According to r2SCAN, ordered Hf0.2Ti0.8N (I4/m) has a net moment of 0.0 μB per atom.
At the r2SCAN level, Ca2Cu2SSi2Y (P21/m) shows a net moment of 0.0 μB per atom.
At the r2SCAN level, marcasite lithium superoxide (Pnnm) shows a net moment of 0.0 μB per atom.
At the r2SCAN+U level, Mg3NiO4 (magnesium nickel oxide) (Pm-3m) shows a net moment of 0.0 μB per atom.
At the r2SCAN level, Li3Au2Sn2 (P-4m2) shows a net moment of 0.0 μB per atom.
According to PBEsol, Ni3Ga2Ge (nickel gallium germanide) (P-6m2) has a net moment of 0.0 μB per atom.
According to r2SCANh, Sr2HfZrSe2S4 (P21/m) has a net moment of 0.0 μB per atom.
At the r2SCAN level, Ni2H (Pnnm) shows a net moment of 0.2 μB per atom.
According to r2SCAN+rVV10, K2Cu2SeS (P-6m2) has a net moment of 0.0 μB per atom.
At the optB86b-vdW level, LiThSb2 (lithium thorium antimonide) (P4/nmm) shows a net moment of 0.0 μB per atom.
According to HSE06, ZnBeS2 (zinc beryllium sulfide) (Pmm2) has a net moment of 0.0 μB per atom.
According to r2SCAN+rVV10, Ba3ZrS5 (barium zirconium sulfide) (P4/mmm) has a net moment of 0.0 μB per atom.